Calculations on GaTaO₄(010) (Pna2₁) (t_film = 9.3 Å) with DFT (PBEsol) yield an E_vac − E_CBM of 4.80 eV.

With HISS, we obtain for HfMnO₄(010) (P2/c) (t_film = 10.3 Å) (remark: not the ground state) an E_vac − E_CBM of 5.95 eV.

Calculations on the (100) surface of CaFeO3 (Pnma) (5.3 Å film) with DFT (r2SCAN) yield an E_vac − E_CBM of 5.32 eV.

Calculations on an ultrathin sheet of Ge₂STe (Pmc2₁) (4L) with HISS (remark: doubtful) yield an E_vac − E_CBM of 3.34 eV.

Calculations on GaAl₃P₃As(112̄0) (P3m1) (t_film = 9.7 Å) with DFT (r2SCAN) yield an E_vac − E_CBM of 3.80 eV.

With DFT-LDA, we obtain for PbTiO₃(010) (C2/m) (t_film = 5.7 Å) an E_vac − E_CBM of 3.24 eV.

With DFT-LDA, we obtain for CdSnGe₂O₆(001) (C2/c) (t_film = 10.5 Å) an E_vac − E_CBM of 4.36 eV.

With hybrid DFT (HSE06), we obtain for Sc₂Te₃(0001) (R3̄c) (t_film = 9.9 Å) an E_vac − E_CBM of 4.54 eV.

With DFT (PBEsol), we obtain for the (010) surface of CsBr3 (Pnma) (16.4 Å film) an E_vac − E_CBM of 3.83 eV.

With HSEsol, we obtain for MgCd₂STe₂(112̄0) (P3m1) (t_film = 6.6 Å) an E_vac − E_CBM of 3.58 eV.

With DFT (PBEsol), we obtain for RuTlF₆(112̄0) (R3̄m) (t_film = 3.9 Å) an E_vac − E_CBM of 6.42 eV.

Calculations on Ga₅P₄Sb(010) (Cm) (t_film = 7.9 Å) with DFT (r2SCAN) yield an E_vac − E_CBM of 4.03 eV.

Calculations on Cd₃S₂Te(112̄0) (P3m1) (t_film = 10.7 Å) with mTASK yield an E_vac − E_CBM of 2.98 eV.

Calculations on LaTaN₂O(010) (Pbcm) (t_film = 5.6 Å) with HISS yield an E_vac − E_CBM of 1.74 eV.

With HISS, we obtain for In₂AlAs₃(101̄0) (P6₃mc) (t_film = 7.3 Å) an E_vac − E_CBM of 3.68 eV.

With hybrid DFT (HSE06), we obtain for BeCdHgS₃(112̄0) (P3m1) (t_film = 3.9 Å) an E_vac − E_CBM of 3.45 eV.